crystal; symmetry; system; functional; remark; result
OH-terminated α-cristobalite SiO2(101) with 4.9 single Si-OH groups per nm²; -; band of the O-H stretch of weakly hydrogen-bonded OH bonded to Si (2 modes per cell) at the reacting site before the step O-MoCl4* + BEt3 → O-MoEtCl3* + BEt2Cl (earlier: MoCl5 binds at O-H and loses Cl as HCl), lateral cell size 1.6 nm²; r²SCAN+rVV10; "such values missed their lab check in r2SCAN+rVV10; rough for a hydrogen-bonded group"; anharmonic wavenumber ν̃_anh (Morse approximation) 3469 cm⁻¹
α-Al2O3; R-3c, #167; carbon-for-oxygen substitution, total magnetic moment 0 μB for q = +6 and 1 μB for q = +5, metastable configuration at q = +5; HSE; "it has rearranged away from the named sites; one charge is never the lowest (negative U); the same atoms are lower as another defect; an unsure charge correction"; "(6+/5+) charge transition level above the VBM 2.60 eV; (6+/5+) charge transition level below the CBM 5.51 eV"
polar orthorhombic (Pca21) ZrO2 with Ba on 6.25% of the cation sites and compensating vacancies on 3.12% of the O sites; -; (001) film, equibiaxial strain +2%, one SQS realization (Zr30Ba2O62), lowest unconstrained path found for polarization switching in 32 f.u.; GGA-PBEsol; not checked against measurements; ferroelectric switching energy barrier 37.9 meV per formula unit
AsIn4P3; P-43m, #215; bismuth-for-phosphorus substitution, chemically ordered alloy, elemental reservoirs (Δμi = 0 for all species); r²SCAN+rVV10 with HSE06 band edges; not checked against measurements; "ΔHf (EF = E_VBM + Eg/2) 1.11 eV; stable charge state q at midgap EF 0.00 e"
gas-phase dissociative ionization e⁻ + Cu(nacnac)(CNMe) → Cu(nacnac)⁺ + CNMe + 2 e⁻; -; CNMe: methyl isocyanide, nacnac: N,N'-dimethyl-2,4-pentanediiminato; PBE0-D3(BJ)//ωB97X-D3(BJ); not checked against measurements; reaction threshold energy from thermochemistry at 0 K 8.17 eV
wurtzite Al0.86B0.14N(0001) film sandwiched between N-terminated NbN(111) electrodes under short-circuit conditions; -; 8 cation planes thick, ordered alloy with zigzag chains of the rarer cation, rock-salt NbN strained to fit the film, single domain, at the interface that the polarization points toward; r²SCAN+rVV10; "not checked against measurements; an electrode reconstructed; an interface reacted; the film reconstructed here"; "interfacial density of contacts between film N and electrode N atoms 1.8 per nm²; nearest film nitrogen to electrode nitrogen distance 1.39 Å; d_avg for N_film–N_electrode contacts 1.39 Å; density of atomic contacts across the interface between film-side B and electrode-side N 1.8 per nm²; closest B(film)···N(electrode) contact 1.51 Å; average B(film)–N(electrode) bond length 1.51 Å"
Ni3Si; Pm-3m; Os on Si's site, rich limits set by the pure elements or spontaneous vacancies, ignoring other compounds; RPBE on r²SCAN geometries; not checked against measurements; "Os impurity formation energy in the Ni-rich limit, referenced to bulk Os 1.28 eV; Os impurity formation energy in the Si-rich limit, referenced to bulk Os 2.99 eV"
C; Fd-3m, #227; magnesium-beryllium pair (Mg_C–Be_C), charge state 0, S = 1, approximately C_3v symmetry; DD-PBE0 on HSE06 geometries; -; "integrated spin density summed over all Be sites 0.01 electrons; integrated spin density summed over all C sites 1.90 electrons; integrated spin density summed over all Mg sites 0.10 electrons"
diffusion of Co within the plane of the Σ3 (111)/[1-10] symmetric tilt GB of FCC Cu; -; -; GGA-PBEsol; the same calculation in r2SCAN missed its lab check; "energy of Co in the substitutional position above its ground-state configuration there 0.00 eV; energy of the Co–vacancy pair on the Cu lattice sites above the Co ground-state configuration there 1.28 eV"
amorphous In-Ga-Zn oxide (In:Ga:Zn = 1:1:4); -; "O atom (bonded to 2 Ga and 1 Zn; 3.35 Å from the defect) at an O vacancy holding one H (charge -1; as H on metal; the missing O was bonded to 1 Ga and 2 Zn; nearest metals Ga at 1.6 Å, Zn at 1.7 Å, Zn at 2.3 Å, Zn at 3.1 Å and Zn at 3.2 Å)"; HSE06 on r²SCAN geometries; "such values missed their lab check; a learned potential made the glass; metals trap two of the electrons, and in HSE06 such forms are almost never as stable as charge +1"; oxygen-17 quadrupolar coupling C_Q 2.77 MHz
α-AlF3(01-12) at its sixfold site; -; reaction Al(CH3CN)* + 3 F* → Al vacancy + AlF3(CH3CN)(g) at a top Al atom (originally bonded to 6 F), 1.92 nm² cell; HSE06-D3(BJ)//r²SCAN+rVV10; "not checked against measurements; a state may be metastable"; etch product desorption energy 5.40 eV
step RhCl(CO)2* → Rh(CO)2* + Cl* on Cl-precovered RhAl(110) (Al/Rh termination, 5.9 Cl nm⁻²); -; simulation cell of 1.01 nm² in the surface plane; harmonic transition-state theory on r²SCAN+rVV10//rev-vdW-DF2; "the same calculation in rev-vdW-DF2 missed its lab check on clean surfaces' barriers; the saddle has no imaginary mode on a rigid slab; may be too fast, as any rise to the separated fragments isn't counted"; log10 γ (reaction probability per gas-phase collision with the surface, no blocking by the layer, 300 °C) 0.0